Simulation summary

[hybrid DFT (HSE06)] free-standing 2H-WS2 ML with Y at one W site and an H atom adsorbed beside it (remark: the same atoms are lower as another defect; such sites, shapes and spins missed their lab check): Bader (QTAIM) charge of the Y atom, q = -1 = 1.74 e, nearest-neighbour H–S distance in charge state -1 = 1.35 Å, height of the H atom above the outermost atomic plane (q = -1) = 1.16 Å, Bader (QTAIM) charge of the H atom, q = -1 = 0.06 e, overall spin moment when the charge is -2 = 0.0 μ_B, nearest-neighbour Y–H distance in charge state -2 = 2.18 Å